Simulation summary

iron-doped 2H-WS2 (P63/mmc) at a doping level of 7.7×10²⁰ atoms/cm³ (4.17% W-site substitution), bulk layered crystal, periodic array of neutral dopants, at the undoped r2SCAN+rVV10 lattice, site symmetry -6m2, no spin-orbit coupling by TASK on r2SCAN+rVV10 geometries (remark: not checked against measurements; another form is close in energy, and other methods may prefer it; the valence band edge is ill-defined) -> mean energy of the lowest minority-spin Fe d level in the conduction band (above the valence band edge) 1.54 eV, bottom of the lowest minority-spin Fe d level in the conduction band (above the valence band edge) 1.23 eV, top of the lowest minority-spin Fe d level in the conduction band (above the valence band edge) 1.78 eV, filling of the lowest minority-spin Fe d level in the conduction band 0.0 %, share on Fe of the lowest minority-spin Fe d level in the conduction band 54 %